DFT results

Task: estimate the r2SCAN ΔSCF on HSE06 geometries result for an O atom (bonded to 2 Ga at 1.85 to 1.90 Å and 1 Al at 1.89 Å; 1.9 Å from the defect's centre; 0.1 Å into the amorphous Al2O3 from the interface) at a Ga dangling bond (backed by two As and one O) (charge +1; 1.1 Å into the GaAs from the interface) in a stack of Al$_{2}$O$_{3}$ on the Ga-terminated (001) face of GaAs (remark: atoms' shifts narrowly missed their lab check; one small model of the interface).
Answer: defect-induced shift in the O 1s binding energy of the same atom 0.55 eV

Task: estimate the HSE06 at r2SCAN's lattice result for a vacancy of Si next to interstitial F in 4H-SiC in P63mc (4H polytype, charge -2, Cs symmetry).
Answer: bond length r(F–C) in the defect centre 1.406 angstrom

Q: What does r2SCAN molecular dynamics give for the recoil ejection of F from the surface of hydroxylated monoclinic HfO2(001), with 7.6 bridging OH per nm², then modified (OH replaced by F: 0.9 per nm²) (kick along the outward normal to the F atom, which has 2 F-Hf bonds to the surface and lies 0.60 Å below the highest atom, 1.06 nm² cell at 0 K, one trajectory after a recoil of 9.518 eV) (remark: the fragment may still share charge with the slab where its flight was stopped)?
A: The net potential-energy increase ΔE$_{p}$ after 48.25 fs is 5.73 eV and the net potential-energy increase ΔE$_{p}$ after 57.25 fs is 5.87 eV.

Task: estimate the HSE result for a magnesium–zinc defect pair (Mg$_\text{Ga}$–Zn$_\text{Ga}$) in hexagonal GaN (charge 0, spin 1, about Cs symmetry, nucleus: Ga with 4 N at 1.91 to 1.96 Å, 3.88 Å from the atom with the most spin, mean of 2 alike) (remark: probably depends on the cell's size).
Answer: ⁶⁹Ga quadrupolar coupling constant C$_{Q}$ -10.9 MHz, asymmetry parameter η 0.20, Voronoi spin population of the atom -0.001 electrons, s contribution to the site's PAW-sphere spin magnetisation -0.002 electrons and d-orbital spin population in the atom's PAW sphere 0.004 electrons

Q: What does HSE give for gold incorporated on the hafnium sublattice in HfZrO$_{4}$ in #7 (M$_{tot}$ = 0 μ_B at q = +1, M$_{tot}$ = 1 μ_B at q = 0)?
A: The (+1/0) donor level above the valence band is 1.34 eV and the (+1/0) donor level below the conduction band is 4.28 eV.

Q: What does RPBE on rescaled r2SCAN geometries give for the bound B–vacancy pair, with the vacancy on the Si site, in Mo$_{3}$Si in #223 (remark: not checked against measurements)?
A: The common logarithm of the vacancy content per matrix atom that puts half of the B in B–vacancy complexes at 100 °C is -65.9, the common logarithm of the vacancy content per matrix atom that puts half of the B in B–vacancy complexes at 400 °C is -36.7 and the common logarithm of the vacancy content per matrix atom that puts half of the B in B–vacancy complexes at 800 °C is -23.1.

Task: estimate the r2SCAN+rVV10//rev-vdW-DF2 result for the reaction RhCl(CO)$_{2}$* + O* → RhCl(CO)* + CO$_{2}$* on the Rh(100) surface (remark: this method puts whole depositions too far uphill).
Answer: ΔE of reaction with adsorbates at infinite separation 0.30 eV

Q: What does HSE give for interstitial H near the interface of amorphous La2O3 on amorphous SiO2 (4.0 Å into the amorphous La2O3 from interface 1, bonded to 1 O at charge +2, bonded to 2 La at charge -1) (remark: one site in one model; the H stays a proton, with its electrons on the stack's own atoms; a charge may be bound only by the small cell; this method missed its lab check)?
A: The isotropic 139La hyperfine splitting constant of the atom bearing the most spin density, in the 0 charge state is 154.7 MHz.

Task: estimate the HSE result for an oxygen-on-nitrogen antisite in sinoite (Si$_{2}$N$_{2}$O) (total magnetic moment 0 μB for q = -1 and 1 μB for q = -2, metastable configuration at q = -1) (remark: one charge is never the lowest (negative U)).
Answer: (−1/−2) double acceptor level above the valence band 5.92 eV and (−1/−2) double acceptor level below the conduction band 0.67 eV

Task: estimate the r²SCAN result for Ga_Mg-doped MgZnO$_{2}$ (Pmc21) at 12.5% site fraction, 2.6×10²¹ Ga/cm³ (periodically doped ordered alloy, neutral impurities, r2SCAN cell parameters from before doping, excluding SOC) (remark: the same calculation in HSE06 missed its lab check).
Answer: Fermi level with the valence band maximum set to zero 3.990 eV, blue shift of the absorption edge 1.359 eV, electron Drude effective mass 0.607 mₑ and bare plasma frequency ω$_{p}$ 2.45 eV

Q: What does RPBE on r2SCAN geometries give for sodium diffusion via vacancies in V$_{2}$N in #162 (occupying the V lattice site, associated with a missing V atom) (remark: the same calculation in r2SCAN missed its lab check)?
A: The E$_{a}$ for diffusion at constant c$_{v}$ is 2.26 eV.

Q: What does r2SCAN molecular dynamics give for one impact of a neutral 25 eV Ar atom on bare (100)-oriented MgO surface (incident along the normal, aimed at a point 0.1 Å from the middle of the widest gap between the top atoms, on a line that passes 1.40 Å from O at the top and 1.45 Å from Mg at the top, slab at 0 K) (remark: not checked against measurements; one trajectory, not a mean)?
A: The number of target bonds broken and not re-formed is 0.00.